Within PBE+U, monoclinic Cr2Si2O7 (No. 12) is found to have a max. atomic spin moment m_s of 2.940 μ_B.